Relaxed structures from a DFT study of Fe on Ga's site at the As core of the Frank partial of vacancy type in GaAs (F-43m)

They can include metastable forms and reference structures, such as a clean host or a free molecule. Learned potentials proposed many of the starting structures, and made any amorphous part.

The defect in the dipole's cell (As308FeGa307, charge -1, net moment 4 μB), relaxed in r2SCAN:
616
Lattice="21.3215 -21.2769 -1.8854 20.0624 21.2769 1.9412 0 0 16.0337" pbc="T T T"
Ga 26.289 -11.038 0.031
As 26.292 -8.58 0.034
Ga 28.539 -7.614 0.009
As 33.07 -7.455 0.033
Ga 7.869 -6.619 0.045
As 28.513 -5.205 0.023
Ga 24.009 -4.543 0.042
As 7.917 -4.159 0.036
Ga 30.557 -3.881 0.036
Ga 10.282 -3.583 -0.046
Ga 3.36 -2.953 0.032
As 24.103 -2.109 0.04
Ga 29.544 -1.699 0.036
Ga 26.366 -1.224 0.023
As 3.507 -0.471 0.045
As 19.11 -18.345 0.092
Ga 21.5 -17.585 0.094
As 21.587 -15.121 0.073
Ga 23.947 -14.344 0.06
Ga 16.948 -14.103 0.078
As 23.972 -11.878 0.051
As 17.003 -11.637 0.07
Ga 19.349 -10.95 0.065
Ga 12.43 -10.401 0.078
As 19.38 -8.5 0.062
As 12.446 -7.948 0.089
Ga 21.702 -7.755 0.053
Ga 14.813 -7.387 0.058
Ga 35.274 -6.264 0.053
As 21.709 -5.309 0.053
As 14.845 -4.957 0.058
Ga 17.189 -4.328 0.065
As 35.281 -3.737 0.051
Ga 37.641 -2.853 0.057
As 17.245 -1.91 0.086
Ga 19.557 -1.174 0.068
Ga 12.657 -0.628 0.072
As 37.711 -0.357 0.051
Ga 14.943 2.108 0.213
As 12.593 1.722 0.85
Ga 9.467 7.576 1.794
As 7.354 6.204 1.95
As 14.092 7.651 1.924
As 9.532 10.034 1.88
Ga 11.685 11.333 1.914
Ga 27.458 -14.281 2.042
As 27.472 -11.779 2.046
Ga 29.687 -10.62 2.02
As 29.761 -8.157 2.034
Ga 25.152 -7.766 2.041
Ga 31.894 -6.785 2.042
As 25.152 -5.314 2.043
Ga 27.411 -4.386 2.028
As 31.89 -4.274 2.041
As 4.507 -3.838 2.034
Ga 6.893 -3.136 2.042
Ga 34.056 -2.937 2.048
As 27.729 -1.954 2.031
Ga 22.994 -1.248 2.048
As 7.181 -0.65 1.987
As 34.067 -0.307 2.042
Ga 4.845 0.292 2.032
Ga 31.876 0.993 2.031
As 22.988 1.179 2.045
Ga 25.295 1.954 2.033
As 4.987 2.808 2.011
As 32.157 3.476 2.022
Ga 7.396 3.628 2.005
Ga 34.543 4.03 2.025
As 25.301 4.361 2.024
As 18.536 4.521 2.044
Ga 27.646 4.928 2.021
Ga 20.823 5.302 2.027
As 34.653 6.517 2.013
As 27.725 7.361 2.006
As 20.845 7.741 1.994
Ga 30.103 7.867 2.009
Ga 23.159 8.481 1.998
Ga 16.334 8.58 1.963
As 30.124 10.322 2
As 23.188 10.924 1.983
As 16.307 11.023 1.951
Ga 25.528 11.61 1.99
Ga 18.611 11.864 1.965
As 25.567 14.055 1.979
As 18.637 14.32 1.956
Ga 20.978 15.104 1.967
As 21.048 17.563 1.96
As 22.687 -18.41 2.103
Ga 17.941 -17.493 2.095
As 25.121 -15.151 2.07
As 18.065 -15.014 2.081
Ga 20.428 -14.281 2.078
As 20.482 -11.816 2.068
As 13.548 -11.336 2.071
Ga 22.818 -11.048 2.057
Ga 15.9 -10.716 2.074
As 22.843 -8.588 2.054
As 15.923 -8.266 2.073
As 8.958 -7.565 2.054
Ga 18.269 -7.623 2.067
Ga 11.307 -6.955 2.061
As 18.295 -5.186 2.069
As 11.321 -4.476 2.059
Ga 20.608 -4.454 2.059
Ga 13.728 -4.111 2.066
As 20.689 -2.018 2.061
As 13.701 -1.718 2.062
Ga 16.075 -1.077 2.076
Ga 38.956 0.451 2.053
As 16.252 1.314 2.089
Ga 18.517 2.091 2.062
Ga 13.985 5.255 2.127
As 11.564 4.747 2.527
As 12.737 1.495 3.373
As 10.849 6.882 3.664
Ga 12.895 8.276 3.906
As 12.891 10.71 3.925
As 15.149 14.247 3.945
As 17.504 17.597 3.95
As 19.972 20.875 3.95
As 26.282 -8.577 4.05
As 12.448 -7.937 4.042
Ga 28.515 -7.581 4.03
As 33.075 -7.47 4.044
As 28.499 -5.182 4.04
Ga 24.013 -4.544 4.049
Ga 30.555 -3.878 4.042
Ga 3.357 -2.959 4.027
Ga 29.543 -1.696 4.022
Ga 26.368 -1.228 4.047
As 3.496 -0.477 4.003
Ga 1.165 0.392 4
As 30.535 0.501 4.04
Ga 35.362 0.514 4.038
As 26.399 1.152 4.047
Ga 15.03 2.107 4.023
As 8.548 2.605 4.042
As 35.619 3.046 4.033
Ga 3.764 3.644 3.989
As 28.737 4.118 4.044
As 21.914 4.452 4.038
Ga 31.124 4.48 4.039
Ga 24.22 5.193 4.044
Ga 17.427 5.342 4.046
As 31.212 6.938 4.018
Ga 33.576 7.481 4.02
As 24.272 7.623 4.002
As 17.437 7.776 3.987
Ga 26.611 8.278 3.989
Ga 19.732 8.584 3.999
As 26.642 10.711 3.987
As 19.748 11.032 3.976
Ga 29.017 11.255 4.001
Ga 15.13 11.769 3.953
Ga 22.074 11.797 3.984
As 22.12 14.251 3.974
Ga 24.474 14.972 3.983
Ga 17.467 15.128 3.958
Ga 19.875 18.398 3.958
As 19.11 -18.346 4.103
Ga 21.501 -17.588 4.107
As 21.583 -15.123 4.087
Ga 23.941 -14.347 4.077
Ga 16.947 -14.109 4.083
As 23.963 -11.879 4.065
As 17.003 -11.643 4.075
Ga 19.349 -10.952 4.073
Ga 26.275 -11.037 4.05
Ga 12.437 -10.389 4.059
As 19.382 -8.502 4.069
Ga 21.704 -7.757 4.06
Ga 14.812 -7.369 4.083
Ga 7.86 -6.632 4.06
Ga 35.275 -6.266 4.058
As 21.713 -5.312 4.06
As 14.838 -4.934 4.091
Ga 17.187 -4.325 4.075
As 7.899 -4.165 4.061
As 35.281 -3.738 4.05
Ga 37.64 -2.852 4.064
As 24.105 -2.111 4.053
As 17.244 -1.906 4.062
Ga 19.556 -1.168 4.055
Ga 12.696 -0.791 4.125
As 37.71 -0.355 4.055
Ga 8.207 0.093 4.125
As 19.56 1.263 4.091
Ga 21.858 2.018 4.05
As 15.167 4.501 4.086
Ga 10.268 -3.64 4.169
Ga 11.02 3.089 4.241
As 10.339 -1.222 4.809
Ga 28.613 1.829 4.801
Ga 9.56 7.321 5.789
As 9.599 9.874 5.835
As 7.348 6.144 5.904
As 13.993 7.522 5.94
Ga 11.685 11.307 5.927
As 27.489 -11.805 6.039
Ga 29.717 -10.669 5.96
As 29.774 -8.189 6.006
Ga 31.892 -6.784 6.039
Ga 27.409 -4.375 6.047
As 31.89 -4.269 6.047
As 4.47 -3.851 6.042
As 27.748 -1.948 6.047
Ga 4.663 0.329 6.033
Ga 31.935 0.872 6.041
Ga 25.222 1.914 6.041
As 4.954 2.815 6.002
As 32.154 3.412 6.031
Ga 7.381 3.59 6.016
Ga 34.528 4.02 6.036
As 25.342 4.343 6.029
Ga 27.672 5.063 6.026
Ga 20.806 5.291 6.043
As 34.651 6.508 6.027
As 27.711 7.459 6.013
As 20.857 7.733 5.999
Ga 30.107 7.886 6.016
Ga 16.247 8.512 5.981
Ga 23.168 8.482 6.004
As 30.133 10.337 6.008
As 23.189 10.922 5.991
As 16.282 10.977 5.963
Ga 25.533 11.587 5.998
Ga 18.591 11.841 5.976
As 25.563 14.038 5.991
As 18.627 14.304 5.965
Ga 20.97 15.095 5.973
As 21.043 17.557 5.965
As 22.695 -18.41 6.117
Ga 17.939 -17.492 6.104
As 25.14 -15.153 6.078
As 18.061 -15.012 6.091
Ga 20.423 -14.28 6.088
Ga 27.499 -14.316 6.052
As 20.478 -11.816 6.078
As 13.538 -11.317 6.076
Ga 22.813 -11.045 6.069
Ga 15.899 -10.731 6.079
As 22.841 -8.586 6.065
As 15.926 -8.287 6.074
Ga 25.148 -7.758 6.053
As 8.974 -7.574 6.062
Ga 18.269 -7.629 6.074
Ga 11.359 -7.091 6.075
As 25.151 -5.308 6.055
As 18.292 -5.194 6.075
As 11.41 -4.665 6.078
Ga 20.604 -4.461 6.065
Ga 13.744 -4.011 6.097
Ga 6.84 -3.168 6.064
Ga 34.072 -2.952 6.055
As 20.662 -2.026 6.066
As 13.851 -1.567 6.134
Ga 22.972 -1.259 6.055
Ga 16.2 -1.035 6.083
As 6.923 -0.639 6.096
As 34.127 -0.337 6.05
Ga 38.961 0.449 6.062
As 22.944 1.168 6.051
As 16.051 1.368 6.131
Ga 18.383 2.107 6.079
As 18.506 4.533 6.071
Ga 13.893 5.071 6.072
As 12.105 3.429 6.377
As 10.379 -1.191 7.339
Ga 28.614 1.83 7.274
As 10.706 6.855 7.846
Ga 12.828 8.196 7.937
As 12.874 10.66 7.936
Ga 26.288 -11.038 8.045
As 26.291 -8.58 8.049
Ga 28.539 -7.613 8.024
As 33.07 -7.457 8.05
As 28.512 -5.204 8.039
Ga 10.28 -3.621 7.982
Ga 26.365 -1.223 8.039
Ga 8.328 0.199 7.978
Ga 1.162 0.393 8.039
As 30.533 0.5 8.039
As 26.399 1.157 8.035
As 35.619 3.043 8.04
Ga 3.777 3.645 8.01
As 28.736 4.124 8.013
As 21.922 4.45 8.041
Ga 31.125 4.481 8.019
Ga 24.225 5.192 8.016
As 31.212 6.939 8.019
Ga 33.573 7.495 8.024
As 24.27 7.621 8.014
As 17.446 7.777 7.983
Ga 26.61 8.274 8.034
Ga 19.739 8.582 7.993
As 26.639 10.706 8.013
As 19.749 11.029 7.982
Ga 29.012 11.249 8.011
Ga 15.109 11.753 7.958
Ga 22.073 11.792 7.991
As 15.142 14.241 7.953
As 22.112 14.246 7.982
Ga 24.462 14.959 7.988
Ga 17.463 15.125 7.965
As 17.504 17.597 7.957
Ga 19.88 18.4 7.967
As 19.992 20.878 7.96
As 19.109 -18.345 8.11
Ga 21.5 -17.585 8.116
As 21.586 -15.12 8.091
Ga 23.945 -14.344 8.081
Ga 16.948 -14.104 8.095
As 23.971 -11.878 8.068
As 17.003 -11.639 8.087
Ga 19.349 -10.951 8.082
Ga 12.431 -10.404 8.093
As 19.381 -8.501 8.079
As 12.448 -7.952 8.103
Ga 21.702 -7.755 8.07
Ga 14.815 -7.391 8.074
Ga 7.868 -6.638 8.062
Ga 35.274 -6.265 8.069
As 21.71 -5.31 8.069
As 14.849 -4.961 8.074
Ga 24.009 -4.542 8.059
Ga 17.193 -4.329 8.081
As 7.916 -4.171 8.052
Ga 30.557 -3.88 8.052
As 35.281 -3.737 8.068
Ga 3.358 -2.958 8.05
Ga 37.64 -2.853 8.074
As 24.103 -2.108 8.056
As 17.247 -1.91 8.101
Ga 29.544 -1.698 8.053
Ga 19.559 -1.174 8.083
Ga 12.699 -0.599 8.107
As 3.496 -0.474 8.065
As 37.709 -0.357 8.068
Ga 35.361 0.512 8.063
As 19.566 1.257 8.052
Ga 21.862 2.016 8.056
As 8.584 2.816 8.052
As 15.107 4.519 8.117
Ga 17.383 5.346 8.08
Ga 14.951 2.114 8.233
Ga 10.731 4.341 8.163
As 12.599 1.732 8.894
Ga 9.473 7.562 9.806
As 14.091 7.651 9.942
As 9.534 10.024 9.894
Ga 11.685 11.33 9.93
Ga 29.687 -10.62 10.031
As 29.761 -8.157 10.048
Ga 27.411 -4.385 10.044
As 27.729 -1.954 10.048
Ga 4.817 0.307 10.047
Ga 31.876 0.993 10.048
As 4.973 2.812 10.033
As 32.157 3.476 10.039
Ga 34.543 4.03 10.042
As 25.301 4.361 10.041
Ga 27.646 4.928 10.038
Ga 20.823 5.302 10.043
As 7.361 6.179 9.96
As 34.653 6.517 10.03
As 27.725 7.36 10.023
As 20.845 7.742 10.01
Ga 30.104 7.864 10.025
Ga 23.159 8.481 10.014
Ga 16.335 8.58 9.981
As 30.125 10.32 10.016
As 23.188 10.923 10
As 16.307 11.023 9.968
Ga 25.528 11.606 10.007
Ga 18.612 11.864 9.982
As 25.564 14.052 9.996
As 18.637 14.32 9.973
Ga 20.978 15.103 9.985
As 21.046 17.563 9.977
As 22.689 -18.411 10.124
Ga 17.941 -17.493 10.113
As 25.123 -15.154 10.087
As 18.065 -15.014 10.099
Ga 20.428 -14.281 10.097
Ga 27.461 -14.284 10.052
As 20.481 -11.816 10.086
As 27.473 -11.782 10.055
As 13.548 -11.338 10.088
Ga 22.818 -11.048 10.075
Ga 15.901 -10.717 10.09
As 22.843 -8.588 10.071
As 15.924 -8.268 10.09
Ga 25.151 -7.765 10.057
As 8.961 -7.569 10.073
Ga 18.27 -7.624 10.083
Ga 11.311 -6.966 10.077
Ga 31.894 -6.785 10.057
As 25.152 -5.314 10.059
As 18.296 -5.187 10.086
As 11.327 -4.488 10.081
Ga 20.609 -4.454 10.076
As 31.89 -4.274 10.057
Ga 13.733 -4.117 10.079
As 4.508 -3.837 10.052
Ga 6.9 -3.166 10.059
Ga 34.056 -2.936 10.065
As 20.69 -2.018 10.077
As 13.711 -1.722 10.083
Ga 22.995 -1.248 10.064
Ga 16.084 -1.078 10.093
As 7.175 -0.654 10.06
As 34.066 -0.307 10.059
Ga 38.953 0.451 10.07
As 22.989 1.179 10.062
As 16.255 1.314 10.108
Ga 25.296 1.954 10.05
Ga 18.52 2.092 10.079
Ga 7.386 3.592 10.052
As 18.536 4.522 10.061
Ga 13.989 5.257 10.146
As 11.568 4.736 10.559
As 12.744 1.491 11.409
As 10.848 6.879 11.684
Ga 12.895 8.275 11.925
As 12.891 10.709 11.942
Ga 28.515 -7.581 12.045
Ga 29.543 -1.696 12.035
As 3.503 -0.479 12.025
Ga 1.169 0.391 12.017
Ga 15.037 2.108 12.045
Ga 3.768 3.64 12.029
As 31.212 6.937 12.036
Ga 33.576 7.481 12.037
As 24.272 7.622 12.019
As 17.438 7.777 12.005
Ga 26.611 8.277 12.006
Ga 19.733 8.585 12.016
As 26.642 10.709 12.005
As 19.749 11.033 11.993
Ga 29.017 11.251 12.018
Ga 15.13 11.768 11.97
Ga 22.075 11.797 12.002
As 15.148 14.247 11.961
As 22.121 14.253 11.991
Ga 24.477 14.97 12.003
Ga 17.467 15.127 11.975
As 17.503 17.596 11.967
Ga 19.874 18.397 11.977
As 19.969 20.874 11.97
As 19.111 -18.346 12.121
Ga 21.502 -17.589 12.127
As 21.585 -15.123 12.104
Ga 23.944 -14.348 12.095
Ga 16.947 -14.108 12.101
As 23.964 -11.88 12.081
As 17.003 -11.643 12.092
Ga 19.349 -10.952 12.09
Ga 26.277 -11.038 12.063
Ga 12.437 -10.391 12.076
As 26.283 -8.577 12.064
As 19.382 -8.502 12.086
As 12.449 -7.939 12.061
Ga 21.704 -7.757 12.077
As 33.075 -7.468 12.06
Ga 14.813 -7.371 12.099
Ga 7.861 -6.634 12.078
Ga 35.276 -6.266 12.075
As 21.713 -5.311 12.078
As 28.499 -5.182 12.055
As 14.84 -4.936 12.107
Ga 24.013 -4.545 12.066
Ga 17.188 -4.326 12.091
As 7.903 -4.169 12.085
Ga 30.555 -3.878 12.059
As 35.281 -3.738 12.067
Ga 3.359 -2.961 12.052
Ga 37.64 -2.852 12.082
As 24.104 -2.111 12.07
As 17.249 -1.907 12.079
Ga 19.56 -1.168 12.071
Ga 26.368 -1.229 12.063
Ga 12.699 -0.803 12.141
As 37.71 -0.355 12.073
As 30.535 0.5 12.057
Ga 35.361 0.514 12.055
As 26.398 1.151 12.064
As 19.561 1.263 12.108
Ga 21.859 2.018 12.067
As 8.553 2.598 12.081
As 35.619 3.046 12.05
As 28.736 4.118 12.061
As 15.168 4.502 12.106
As 21.914 4.452 12.055
Ga 31.124 4.48 12.056
Ga 24.22 5.193 12.061
Ga 17.428 5.343 12.063
Ga 10.272 -3.643 12.185
Ga 8.244 0.081 12.212
Ga 11.023 3.083 12.28
As 10.364 -1.244 12.83
Ga 28.613 1.828 12.818
Ga 9.553 7.334 13.806
As 9.597 9.883 13.849
As 7.345 6.16 13.915
Ga 11.685 11.311 13.943
Ga 29.716 -10.664 13.976
As 29.774 -8.185 14.022
Ga 4.715 0.301 14.047
As 4.976 2.803 14.024
As 32.154 3.412 14.048
As 25.342 4.342 14.046
Ga 27.671 5.063 14.043
As 34.65 6.509 14.044
As 13.995 7.524 13.958
As 27.71 7.459 14.03
As 20.857 7.733 14.016
Ga 30.107 7.886 14.033
Ga 16.248 8.513 13.999
Ga 23.168 8.482 14.021
As 30.133 10.337 14.026
As 23.189 10.922 14.008
As 16.283 10.978 13.98
Ga 25.533 11.587 14.015
Ga 18.591 11.842 13.993
As 25.564 14.037 14.01
As 18.628 14.305 13.982
Ga 20.971 15.095 13.992
As 21.045 17.557 13.981
As 22.7 -18.411 14.134
Ga 17.939 -17.492 14.121
As 25.143 -15.157 14.094
As 18.062 -15.012 14.108
Ga 20.424 -14.28 14.104
Ga 27.498 -14.306 14.067
As 20.479 -11.815 14.095
As 27.488 -11.798 14.055
As 13.537 -11.316 14.095
Ga 22.815 -11.045 14.085
Ga 15.898 -10.729 14.096
As 22.841 -8.585 14.082
As 15.924 -8.285 14.093
Ga 25.149 -7.76 14.07
As 8.973 -7.572 14.082
Ga 18.268 -7.628 14.091
Ga 11.358 -7.088 14.092
Ga 31.892 -6.782 14.056
As 25.152 -5.31 14.071
As 18.291 -5.193 14.093
As 11.409 -4.667 14.097
Ga 20.603 -4.46 14.082
Ga 27.41 -4.377 14.064
As 31.89 -4.268 14.064
Ga 13.74 -4.01 14.112
As 4.476 -3.853 14.061
Ga 6.841 -3.139 14.078
Ga 34.072 -2.952 14.073
As 20.661 -2.026 14.084
As 27.748 -1.949 14.064
As 13.859 -1.571 14.149
Ga 22.972 -1.259 14.072
Ga 16.201 -1.037 14.099
As 34.127 -0.337 14.067
Ga 38.965 0.449 14.079
Ga 31.935 0.872 14.058
As 22.944 1.168 14.068
Ga 25.222 1.913 14.058
Ga 18.385 2.107 14.096
Ga 7.402 3.611 14.063
Ga 34.528 4.021 14.053
As 18.506 4.534 14.088
Ga 13.893 5.073 14.092
Ga 20.805 5.291 14.06
As 6.966 -0.645 14.182
As 16.056 1.366 14.15
As 12.095 3.452 14.415
Ga 28.614 1.83 15.291
As 10.331 -1.162 15.368
As 10.701 6.879 15.864
Fe 8.403 0.282 16.013
Ga 3.788 3.636 16.024
As 28.736 4.124 16.03
Ga 31.125 4.481 16.036
Ga 24.225 5.192 16.033
As 31.211 6.939 16.036
Ga 33.572 7.496 16.042
As 24.269 7.621 16.031
As 17.446 7.776 16
Ga 12.829 8.2 15.954
Ga 19.738 8.581 16.01
As 12.874 10.663 15.953
As 26.639 10.707 16.031
As 19.748 11.029 15.999
Ga 29.011 11.253 16.029
Ga 15.109 11.755 15.975
Ga 22.072 11.792 16.009
As 15.142 14.242 15.97
As 22.112 14.245 15.999
Ga 24.462 14.962 16.007
Ga 17.463 15.126 15.982
As 17.505 17.598 15.974
Ga 19.882 18.4 15.984
As 19.997 20.878 15.977
Ga 1.176 0.391 16.054
As 30.533 0.5 16.056
Ga 35.362 0.512 16.08
As 26.399 1.156 16.052
As 19.567 1.257 16.07
Ga 21.862 2.016 16.073
As 8.63 2.86 16.074
As 35.619 3.043 16.057
As 21.922 4.45 16.058
As 15.107 4.515 16.135
Ga 17.38 5.345 16.098
Ga 26.609 8.275 16.051
Ga 10.679 4.381 16.17
